Cu2Sb2S5 (C2/m) by HSE06+D3(BJ) => theoretical E_g 0.00 eV
Cu2HfS2Se (C2/m, no. 12) by HSE06 hybrid DFT => theoretical E_g 1.67 eV
Na2LiMoO3F3 (R3, no. 146) by PBEsol0 => theoretical E_g 6.42 eV
Rb3TlLa2In2O8 (C2/m) by DFT (PBEsol) => theoretical E_g 1.71 eV
Y2IrNiAl (Imm2, no. 44), (100) face, 4.1 Å thick layer by DFT (PBEsol) => theoretical E_g 0.00 eV
MgNi6In5 (C2/m), (100) surface, 6.5 Å film by DFT (PBEsol) => theoretical E_g 0.00 eV
Mg2Cd2ZnS5 (Cm), (010) surface, 8.0 Å film by r2SCAN meta-GGA => theoretical E_g 2.94 eV
La3Pd2Sn4 (C2/m, no. 12), (010) face, 9.4 Å thick layer by r2SCAN+SOC => theoretical E_g 0.00 eV
CdHgTe2 (Fdd2, no. 43) by B3PW91 => theoretical E_g 0.98 eV
TaAl6 (I4/mmm, no. 139), (101) face, 8.4 Å thick layer by HSE06 hybrid DFT => theoretical E_g 0.00 eV
Sc4CS3 (I4/mmm) by HSE06 hybrid DFT => theoretical E_g 0.00 eV
Rh4NiZn, film, in (100) orientation,, thickness ≈ 13 Å, indices referred to the ordered cell, Fe substituted for the outermost Ni by HSE12s => theoretical E_g 0.00 eV